Simulation summary

crystal & functional & bulk modulus B_0 [GPa] & observed \\
\hline
Ag & PET-OMAD-S (machine-learned potential) & 112 & bulk modulus = 105 GPa \\